MACE-MPA-0+D3(BJ) (machine-learned potential) predicts that SiTe in Cmc21 has an average volume per atom of 28 Å3/atom.
r2SCAN meta-GGA gives Ba3Sr3Mg3Zn2HgN3 in Pmmm an average volume per atom of 26 Å3/atom.
PET-OMat-S (machine-learned potential) predicts that Hg6Cd2Se3STe4 in Pm has an average volume per atom of 33 Å3/atom.
HSE06 hybrid DFT predicts that AgCu2Al2In2 in Amm2 has an average volume per atom of 18 Å3/atom.